DFT results

Formula, Space group, System, Theory, Remark, Result
NbAlO₄, Pnc2, -, DFT (r2SCAN), signs depend on the cell's orientation, piezoelectric stress coefficient e15 -1.30 C/m²; piezoelectric stress coefficient e24 1.53 C/m²; piezoelectric stress coefficient e31 -0.12 C/m²; piezoelectric stress coefficient e32 0.43 C/m²; piezoelectric stress coefficient e33 -0.53 C/m²
ZnK₂F₄, I4/mmm, at T = 300 K, DFT (r2SCAN), -, median mean free path of heat carriers 8.6 nm; κ-weighted median phonon speed 2.5 km s⁻¹; median phonon lifetime (heat-carrying modes) 2.6 ps